According to r2SCAN meta-GGA, NaPbBi7Si6O24 (P3) has a theoretical bandgap of 3.30 eV.
According to HSE06 hybrid DFT, GdIn17GeSe8S9 (R3m) has a theoretical bandgap of 0.99 eV.